Mo2N (space group I4_1/amd), Cu_Mo center | PBEsol on r²SCAN geometries (remark: not checked against measurements; the host's order may not be its lowest; the perfect host can distort, which makes this less sure; may not be converged with the cell's size) | Cu impurity formation energy, referenced to bulk Cu and bulk Mo: 0.78 eV
amorphous In-Zn-O with In:Zn = 1:1, In atom (bonded to 5 O and 1 H; to 6 O without the defect; 2.14 Å from the defect) at an O vacancy holding one H (charge +1; as H on metal; the missing O was bonded to 3 In and 1 Zn; nearest metals Zn at 2.0 Å, In at 2.2 Å, In at 2.2 Å, In at 2.7 Å and Zn at 3.3 Å) | r2SCAN (remark: such values missed their lab check, which had only other elements; a learned potential made the glass) | ¹¹⁵In quadrupole coupling C_Q (eQV_zz/h): -97 MHz | electric-field-gradient (EFG) asymmetry η: 0.85
D019 Ni3Sn, r2SCAN structure | r²SCAN + Boltzmann transport with a constant relaxation time (remark: this method missed its lab check on Hall coefficients for a constant mean free path; the mean Hall coefficient's sign depends on the scattering that is assumed; so anisotropic that a polycrystal's value can lie far from the mean) | low-field ordinary Hall constant at 295 K for a field applied along the a direction (positive if hole-like): 0.082 ×10⁻¹⁰ m³/C | R_H (ordinary, B → 0, B ∥ c, T = 295 K, negative if electron-like): -1.52 ×10⁻¹⁰ m³/C | ordinary ⟨R_H⟩ (295 K, B → 0, orientation average): -0.453 ×10⁻¹⁰ m³/C
clean Ru(0001) vs. SiOCH modelled as methylated a-SiO2 with 2.8 Si-CH3/nm² and 1.4 OH/nm², initial uptake of bis(ethylcyclopentadienyl)ruthenium after the inhibitor butanal (100 Pa; a full layer wherever it stays), precursor at 10 Pa | transition-state theory on rev-vdW-DF2//r²SCAN+rVV10 (no better than guessing on published processes) (remark: this method missed its lab check on sticking probabilities; first steps on ideal surfaces, not a film's selectivity; one patch of a glass that a learned potential made; the slab may have a lower form; this approach missed its lab check on selectivity; uptake on Ru(0001) is rough; uptake on SiOCH may be too high) | decadic logarithm of the uptake rate ratio r(Ru(0001))/r(SiOCH) at 250 °C: 5.2 | decadic logarithm of the uptake rate ratio r(Ru(0001))/r(SiOCH) at 350 °C: 3.6
GeCl4/anatase-TiO2(101), clean surface, coverage 0.86 per nm², intact | r²SCAN+rVV10 (remark: at best metastable, as a reacted form is lower in r2SCAN+rVV10) | slab deformation energy: 0.03 eV | adsorbate deformation energy: 0.02 eV | E_int between the deformed adsorbate and surface: -0.76 eV | E_c^nl contribution to E_ads: -0.39 eV | zero-point energy change upon adsorption (ΔZPE): 0.02 eV | highest harmonic wavenumber of the adsorbate: 463 cm⁻¹
ZrO2:Mg (Pca2₁, 3.12% cation-site substitution, 1.56% of O sites vacant for charge balance), (001) film at +1% biaxial strain, one quasi-random Zr31MgO63 cell, uniform polarization reversal through the tetragonal structure | HSE06 on r²SCAN+rVV10 geometries (remark: not checked against measurements) | switching barrier E_b: 32.6 meV per formula unit
amorphous 5:1:6 indium-gallium-zinc oxide, O atom (bonded to 1 In and 2 Zn; 3.56 Å from the defect) at an O vacancy (charge 0; the missing O was bonded to 2 In and 1 Ga; nearest metals Ga at 1.5 Å, In at 1.8 Å, Zn at 3.2 Å, In at 3.3 Å and Zn at 3.4 Å) | LAK on r²SCAN geometries (remark: such values missed their lab check; a learned potential made the glass; includes a lasting rearrangement of the glass) | C_Q (e²qQ/h) of ¹⁷O: 3.72 MHz
breaking of the Si-Ge bond in a cluster model of SiGe, Si(GeH3)F2-GeH3, on reaction with HF2⁻ in the aqueous phase, 3 further explicit waters, etchant at 1 mol/L, associative path | ωB97M-V/SMD//B3LYP-D4 (remark: this method missed its lab check) | electronic energy of the third intermediate relative to the separated reactants (with the bond broken and a new group on the center): -56.4 kJ/mol | ΔE_el(TS4, H transfer) vs. separated reactants: -55.7 kJ/mol | electronic energy of the product complex relative to the isolated reactants: -178.4 kJ/mol
Rh-for-Pd substitution in suspended single-layer penta-PdS2 | dielectric-dependent range-separated hybrid r²SCAN (remark: a charge is only barely stable; such values missed their lab check) | (1+/0) level relative to the valence band maximum: 0.06 eV | donor ionization energy (1+/0): 2.69 eV | vacuum-referenced (+1/0) charge transition level: -6.46 eV
bare InP film surface, (110) orientation, reaction Hf(NMe2)4 → Hf(NMe2)3* + NMe2* (dissociative adsorption), 1.47 nm² cell | r²SCAN+rVV10 | zero-point correction to E_ads before reaction: 0.04 eV | ZPE(product) − ZPE(separated reactants): 0.01 eV
amorphous Si3N4 with surface densities of 4.3 NH2 and 4.3 NH per nm², reaction [C11H19O2]* + RuO4 → [C11H19O2]O2RuO2* at a full inhibitor layer of 2,2,6,6-tetramethyl-3,5-heptanedione (enol) (bound by Hthd + NH2* → C11H19O2* + NH3; 1.7 per nm²), less one molecule per cell,, 1.16 nm² cell | optB88-vdW//r²SCAN+rVV10 (remark: not checked against measurements; its edge-sharing tetrahedra may be unusually reactive; one patch of a glass that a learned potential made; the reference layer relaxed to a lower form; the slab has a lower form) | E_TS − E(separated reactants): -0.37 eV | E_a from the adsorbed state: 0.52 eV | reaction energy with the products still adsorbed, referenced to the separated reactants: -1.24 eV
β-Ga2O3 (space group C2/m), Si on Ga's site next to interstitial O, charge -1, on the Ga site with 4 O at 1.84 to 1.87 Å, atom: Ga with 5 O at 1.87 to 1.99 Å, 1.9 Å from the defect | PBEsol ΔSCF on r²SCAN geometries (remark: such values missed their lab check, which had only other elements) | Ga 2p binding energy shift with respect to the corresponding site in the pristine bulk: -0.70 eV | Ga 2p core-level binding energy shift relative to the average over Ga sites in the perfect crystal: -0.64 eV
Ga-doped wurtzite Al0.67Sc0.33N with Ga on 8.33% of cation sites, (0001) film at +1% biaxial strain, one quasi-random Al28Sc16Ga4N48 cell, uniform polarization reversal through the layered hexagonal structure | r²SCAN+rVV10 (remark: this method missed its lab check; real films switch at far lower fields) | intrinsic switching field from the maximum slope of the energy path, forward: 18.8 MV/cm | ideal coercive field from the steepest point of the switching energy profile, backward: 18.8 MV/cm
bare Pt(111) slab, one impact of a neutral 4 eV Xe atom, incident at 45° from the normal, on a line that passes 0.92 Å from Pt at the top and 1.05 Å from Pt at the top, slab at 0 K | r²SCAN molecular dynamics (remark: one trajectory, not a mean) | final E_k(remaining atoms) at t = 436 fs: 0.67 eV | final ΔE_pot (t = 436 fs): 0.79 eV | energy lost to the surrounding solid (modeled as damping) by the end of the simulation at 436 fs: 0.36 eV
the gas-phase dissociation ReBr3 → ReBr2 + Br | ωB97M-V//ωB97X-D3(BJ) (remark: not checked against measurements) | energy required to break the bond at T = 0 K: 2.66 eV
a-SiO2 slab with 4.1 surface OH per nm², 1,2-ethanedithiol adsorbed, 1.45 nm² cell, gas at 10 Pa | transition-state theory on optB88-vdW//r²SCAN+rVV10 (remark: not checked against measurements; one patch of a glass that a learned potential made; the slab has a lower form) | log10 of the equilibrium fractional coverage of the molecular (non-dissociated) precursor state at 250 °C, ignoring its reactions: -2.8
CH3C(CH)NCH adsorbed on Si-terminated CoSi2(111) | optB88-vdW//rev-vdW-DF2 (remark: the same calculation in rev-vdW-DF2 missed its lab check) | E_form (ref. CH4(g), NH3(g), H2(g)): 4.37 eV
zircon-type HfSiO4, Ru_Hf center | HSE06 | ZPL position for hole capture by a center of charge -2: 4.56 eV | structural relaxation energy after a defect of charge -2 captures a hole: 0.79 eV | ⟨ħω⟩ (h⁺ capture, initial q = -2): 87 meV | HR factor S, lower limit (h⁺ capture, charge state -2): 9.1 | classical barrier for nonradiative hole capture in charge state -2: 4.50 eV | photoluminescence peak energy for radiative recombination of a valence-band hole with the defect in charge state -2: 3.77 eV
sublimation 1/2 In2(C7H10F6NO2)2(Me)4(s) → InC9F6H16NO2(g) (C7H10F6NO2 has SMILES COCCNCC([O-])(C(F)(F)F)C(F)(F)F), molecular crystal, space group P21/c, 2 formula units per primitive cell | r²SCAN+rVV10//rev-vdW-DF2 (remark: the same calculation in rev-vdW-DF2 missed its lab check on differences between like compounds) | ΔE_sub (static, no vibrations): 151.1 kJ/mol | latent heat of sublimation at 298 K: 143.9 kJ/mol
amorphous In-Zn-O with In:Zn = 5:1, O vacancy holding one H (charge 0; as H on metal; the missing O was bonded to 3 In and 1 Zn; nearest metals Zn at 2.1 Å, In at 2.1 Å, In at 2.2 Å, In at 2.4 Å and In at 3.4 Å) | r2SCAN (remark: not checked against measurements; a learned potential made the glass; it may ionize in a larger cell; this form is never the stable one in HSE06) | In, Ga and H hyperfine-induced ESR width (SD of the full spectrum about its centre): 427.3 mT | root-mean-square width of the entire electron spin resonance spectrum arising from indium, gallium and hydrogen hyperfine interactions (neglecting the nucleus that broadens it most): 13.7 mT | unpaired-spin participation ratio relative to the cell size (about 170 atoms): 0.038
dissociative electron attachment to gas-phase CF3CH2I yielding I⁻ and CF3CH2, parent molecule: 1,1,1-trifluoro-2-iodoethane | PBE0-D3(BJ)//ωB97X-D3(BJ) (remark: not checked against measurements) | thermochemical threshold at 0 K: -0.68 eV
Ni2Si (space group Pnma), Si_i center | LAK + defect scattering theory (remark: not checked against measurements; may not be converged with the cell's size; a host atom left its site as it relaxed; may depend on the cell's size) | direction-averaged residual resistivity per atomic percent in the dilute limit: 31.4 μΩ cm per at.%
clean (010)-oriented NiSi surface (Pnma convention, b shorter than a and c), C atom (bonded to H, C and S, and to Ni of the surface) of intact adsorbed thiophene, coverage 0.89 per nm² | PBEsol ΔSCF on r²SCAN+rVV10 geometries (remark: its lab check passed, but had no case like this; the thin slab distorts; the surface is metastable, as it has a lower form) | C 1s XPS peak position on a Fermi-referenced binding-energy scale calibrated with one measured line: 285.00 eV
gas-phase dissociative ionization e⁻ + GeEt3 → GeEt2⁺ + C2H5 + 2 e⁻ | B2GP-PLYP-D3(BJ)//ωB97X-D3(BJ) (remark: not checked against measurements) | thermochemical threshold at 0 K: 9.47 eV
aqueous conversion of [SbF(OH)2(H2O)] (seesaw, singlet) to [SbF(OH)2] (trigonal pyramidal, singlet), balanced by liquid water | ωB97M-V/SMD//B3LYP-D4 with 12 explicit outer waters and a learned potential's vibrations (remark: not checked against measurements; unsure by about 10 kJ/mol) | standard Gibbs energy change (ΔG°, 25 °C): 2.0 kJ/mol
SiO2 on Si(001) under 1.5% biaxial compression, O atom (bonded to 2 Si at 1.61 to 1.63 Å with an angle of 166°; 1.6 Å from the defect's centre; 0.4 Å into the amorphous SiO2 from the interface) at a Si dangling bond (backed by two Si and one O) (charge 0; spin moment 1 μB; 0.8 Å into the Si from the interface) in a stack | HSE06 ΔSCF (remark: atoms' shifts narrowly missed their lab check; one small model of the interface; the mean of any spin-split line) | ΔBE (O 1s, same atom, with defect minus without): -0.02 eV
amorphous In3GaZn2O8 capped with amorphous Al2O3, Al atom (bonded to 6 O at 1.82 to 2.16 Å; 4.1 Å into the amorphous Al2O3 from the interface) in a stack | r²SCAN ΔSCF on HSE06 geometries (remark: atoms' shifts narrowly missed their lab check; one small model of the interface; the frozen core made Al's shifts 12% off in test molecules) | Al 2p binding energy shift relative to the average inside the amorphous Al2O3: 0.02 eV
adsorbed CH2NH2 on Si-terminated tetragonal WSi2(112) | rev-vdW-DF2 | shortest C–Si bond length between adsorbate and surface: 1.96 Å | shortest N–Si bond length between adsorbate and surface: 2.11 Å | length of the C–H bond in the adsorbed state: 1.10 Å | length of the C–N bond in the adsorbed state: 1.49 Å | length of the N–H bond in the adsorbed state: 1.03 Å
the gas-phase reaction Zr(NMe2)4 + NH3 → Zr(NH2)(NMe2)3 + HNMe2 | r²SCAN-D4//PBE0-D3(BJ) (remark: not checked against measurements) | molar enthalpy of reaction, Δ_rH_m, at 298 K: 8.5 kJ/mol
amorphous Ga-Zn oxide (Ga:Zn = 1:2), O atom (bonded to 1 Ga and 3 Zn; 3.18 Å from the defect) at interstitial H (charge -1; as a hydroxyl; nearest metals Ga at 2.3 Å, Zn at 2.4 Å, Ga at 2.7 Å, Ga at 2.8 Å and Zn at 2.9 Å) | LAK on r²SCAN geometries (remark: such values missed their lab check; a learned potential made the glass; metals trap two of the electrons, and in HSE06 such forms are almost never as stable as charge +1; the sign means little, as η is near 1) | C_Q (e²qQ/h) of ¹⁷O: -2.80 MHz
bare (0001)-oriented α-Al2O3 substrate, reaction MoCl5 → MoCl4* + Cl* (dissociative adsorption), 1.37 nm² cell | ωB97M-V//r²SCAN+rVV10 (remark: r2SCAN+rVV10 missed its lab check on barriers; a lower path may exist; the saddle covers only part of the step) | E_a from the start of the path: 0.17 eV | saddle-point energy relative to the separated reactants: -2.96 eV
cubic In2O3, In vacancy, C2-symmetric In site, charge -3, no free-carrier scattering | PBEsol (partly with r²SCAN force constants) + T-matrix and Boltzmann transport (remark: the same calculation in r2SCAN missed its lab check on dopants that give free carriers; the defect's scattering is probably a little low; the change in the bonds probably reaches beyond the atoms calculated; a lower structure may have been missed; this charge state may not be the stable one) | phonon thermal conductivity at 300 K and a defect density of 1 × 10¹⁷ cm⁻³: 12.8 W/(m K) | lattice component of the thermal conductivity at 300 K with 1 × 10¹⁸ defects per cm³: 12.7 W/(m K) | κ_ph (T = 300 K, n_def = 1 × 10¹⁹ cm⁻³): 12.3 W/(m K) | lattice contribution to the thermal conductivity at 300 K with 1 × 10²⁰ defects per cm³: 9.60 W/(m K)